When V_As× (site 2 of 2) in monoclinic ordered GaAs0.4Sb0.6 in No. 8 (30-atom cell, from the pure elements) is calculated with vdW-DF3-opt1 (remark: doubtful: it includes the strain energy of another functional's geometry), the defect formation energy is 2.70 eV. We ran vdW-DF2 on a neutral C interstitial in Ta5TiC5Si in Cm (36-atom cell, from the pure elements) (remark: doubtful: it includes the strain energy of another functional's geometry) and found that its defect formation energy is 1.85 eV. We ran r2SCAN+rVV10 on V_Ge× in rhombohedral Mn2Ni3Ge (manganese nickel germanide) in No. 166 (24-atom cell, from the pure elements) (remark: doubtful: it includes the strain energy of another functional's geometry) and found that its defect formation energy is 2.77 eV. When V_C× (next to 3 Mo and 3 Ta) in trigonal Ta3MoC2 (tantalum molybdenum carbide) in No. 156 (24-atom cell, from the pure elements) is calculated with PBEsol, the defect formation energy is 2.69 eV. We ran SG4 on Au_Cu× in hexagonal AuCu2Sn3 intermetallic in No. 194 (36-atom cell, from the pure elements) (remark: doubtful: it includes the strain energy of another functional's geometry) and found that its defect formation energy is -0.17 eV. When V_Al× in cubic ordered Nb3Al0.5Ga0.5 in No. 200 (32-atom cell, from the pure elements) is calculated with r2SCAN, the defect formation energy is 4.11 eV. We ran HSE06 on P_As× (site 2 of 2) in orthorhombic As4In7P3 in No. 44 (28-atom cell, from the pure elements) (remark: doubtful: it includes the strain energy of another functional's geometry) and found that its defect formation energy is 0.06 eV. We ran PBEsol on V_Zn× (site 2 of 6) in monoclinic SeTe5Zn6 in No. 6 (24-atom cell, from the pure elements) and found that its defect formation energy is 2.26 eV. When a neutral Ta-on-Pt antisite (next to 3 S and 3 Se) in TaPt2S2Se4 in P3m1 (36-atom cell, from the pure elements) is calculated with r2SCAN+rVV10 (remark: doubtful: it includes the strain energy of another functional's geometry), the defect formation energy is -0.96 eV. We ran TM on V_Si× (site 1 of 2) in cubic Fe2AlSi (iron aluminum silicide) in No. 221 (32-atom cell, from the pure elements) (remark: doubtful: it includes the strain energy of another functional's geometry) and found that its defect formation energy is 3.21 eV. When a neutral Hf-on-Fe antisite in HfFe4Pd in F-43m (24-atom cell, from the pure elements) is calculated with r2SCAN, the defect formation energy is 1.12 eV. When a neutral S vacancy in Cu2InAlSSe3 in P1 (40-atom cell, from the pure elements) is calculated with PBEsol, the defect formation energy is 2.88 eV. When Ag_Pd× (site 3 of 3) in tetragonal Ca2Pd4AgSb3 (calcium palladium silver antimonide) in No. 115 (30-atom cell, from the pure elements) is calculated with PET-MAD-S 1.6 (machine-learned potential), the defect formation energy is 0.94 eV. When a neutral V-on-Si antisite (next to 2 Hf, 2 Si and 4 Ti) in HfTi2VSi8 in P1 (36-atom cell, from the pure elements) is calculated with PET-MAD-S 1.6 (machine-learned potential), the defect formation energy is 1.09 eV. When V_Nb× (site 1 of 2) in trigonal C4Nb2SiTi in No. 156 (32-atom cell, from the pure elements) is calculated with PBEsol, the defect formation energy is 4.16 eV. When S_i× in trigonal ordered Mg0.375Zn0.625S in No. 156 (48-atom cell, from the pure elements) is calculated with r2SCAN, the defect formation energy is 1.74 eV. When Sb_i× in trigonal Bi2InSb3Te9 in No. 156 (45-atom cell, from the pure elements) is calculated with r2SCAN+D3(BJ) (remark: doubtful: a label or description may not fit the structure that was computed), the defect formation energy is 1.56 eV. We ran r2SCAN on a neutral Cd vacancy (site 3 of 3) in CuCd6InO8 in P-42m (32-atom cell, from the pure elements) and found that its defect formation energy is 2.55 eV. When K_i× in rhombohedral K8Na3Tl13 intermetallic in No. 166 (24-atom cell, from the pure elements) is calculated with HSE06 (remark: doubtful: it includes the strain energy of another functional's geometry), the defect formation energy is 1.03 eV. We ran PET-OMat-S (machine-learned potential) on V_Sr× in tetragonal ordered Sr0.5Ca0.5Te2 in No. 125 (24-atom cell, from the pure elements) and found that its defect formation energy is 4.29 eV. When V_Si× in tetragonal Cr5MnSi2 (chromium manganese silicide) in No. 115 (32-atom cell, from the pure elements) is calculated with r2SCAN+rVV10, the defect formation energy is 4.00 eV. When V_Al× in tetragonal Al2S3 (aluminum sulfide) in No. 109 (40-atom cell, S-rich) is calculated with PET-OMat-S (machine-learned potential), the defect formation energy is 1.80 eV. We ran r2SCAN+D4+SOC on V_La× in rhombohedral Ca2LaN2 (calcium lanthanum nitride) in No. 166 (35-atom cell, from the pure elements) (remark: doubtful: it includes the strain energy of another functional's geometry) and found that its defect formation energy is 5.05 eV. When V_Hf× in tetragonal HfNi9Si2 (hafnium nickel silicide) in No. 123 (48-atom cell, from the pure elements) is calculated with r2SCAN+SOC (remark: doubtful: it includes the strain energy of another functional's geometry), the defect formation energy is 4.06 eV.